Computed values

B2 PdSc(110) surface
functional: r2SCAN+rVV10
surface formation energy: 1.5 J/m^2

Lu2Sn2O7 (Fd-3m)
functional: G₀W₀@r2SCAN
theoretical Eg^G₀W₀: 5.03 eV

wurtzite InSb
functional: RPBE
remark: +1.37 eV on another face
*OH adsorption energy ΔE from RPBE: 0.87 eV

BaSn3O4 (P-62c)
functional: DFT-r2SCAN
remark: no self-trapped carrier was found
EST (electron): 0.00 eV
self-trapping energy of a metal- or metalloid-centered electron polaron: 0.00 eV

RuTiCa₂O₆(11-3) surface (P2₁/c)
functional: DFT-r2SCAN
ionization energy: 4.8 eV

Zr₃AlN₂ (P6₃/mmc)
functional: DFT-PBEsol
bulk modulus B0: 177 GPa

TlY₄S₂ (Cmcm)
functional: DFT-r2SCAN
elongation of the equilibrium crystal habit: 1.12
ECS flatness: 1.01
proportion of the equilibrium particle surface occupied by the dominant facet type: 51 %
average surface energy of the equilibrium crystal shape: 0.942 J/m^2
formation energy of a 5 nm nanoparticle: -1.308 eV per atom
sphericity (Wulff construction): 0.89

CaAs₂O₆ (P-31m)
functional: r2SCAN+rVV10
enthalpy of formation: -2.0 eV per atom

Mg₅Sr (P6/mmm)
functional: DFT-r2SCAN
enthalpy of formation: -0.1 eV per atom

CdZn15Si8O32 (P1), (010) surface
functional: DFT-r2SCAN
surface formation energy: 1.0 J/m^2

GaInTe (P2₁/m)
functional: r2SCAN+rVV10
cell volume per atom: 28 Å3/atom

Fe2Zn5 (C2/m), (31-1) surface
functional: DFT-r2SCAN
remark: on (31−1), next to Fe
dissociative adsorption barrier of gas-phase CH₄ (r2SCAN): 1.158 eV
r2SCAN transition-state energy for CH₄ dissociation: 1.16 eV

Rb₂PtC₄N₄ (P2₁/c)
functional: DFT-HSE06
theoretical smallest direct gap: 4.69 eV
theoretical SOC-corrected band gap: 4.40 eV

Cr₃KS₅ (C2/m)
functional: DFT-r2SCAN
enthalpy of formation: -1.2 eV per atom

Ta₅Si₃N(10-10) surface (P6₃/mcm)
functional: DFT-r2SCAN
E_vac − EF: 4.8 eV

XeNO₃F (P2₁/c)
functional: DFT-r2SCAN
r2SCAN electronic dielectric constant: 2.83